formula & system & method & remark & surface energy [J/m²] \\
\hline
(110) face of Hf₀.₅Zr₀.₅O₂ in the polar o-phase (Pca2_1) & polar axis c, with water at a chemical potential of -1.0 eV from a free molecule's energy at 0 K, lowest termination found & r²SCAN+rVV10 & this method missed its lab check & 0.99 \\